Crystal	System	Method	Remark	Mean change on doping in the bond vectors of cation layer 1 (counted from the face near the dopants) [Å]	Mean change on doping in the bond vectors of cation layer 2 (counted from the face near the dopants) [Å]	Mean change on doping in the bond vectors of cation layer 3 (counted from the face near the dopants) [Å]	Mean change on doping in the bond vectors of cation layer 4 (counted from the face near the dopants) [Å]	Mean change on doping in the bond vectors of cation layer 5 (counted from the face near the dopants) [Å]	Mean change on doping in the bond vectors of cation layer 6 (counted from the face near the dopants) [Å]
a free-standing (-111) film of 6 cation layers cut from monoclinic (P21/c) Hf0.5Zr0.5O2	Hf and Zr in alternate planes, bare, doped with 2 La for Hf and 1 O vacancy per 44 Å² cell, dopants in the second cation layer	r2SCAN+rVV10	not checked against measurements; includes a move of the O vacancy to the surface	0.80	0.65	0.18	0.07	0.03	0.02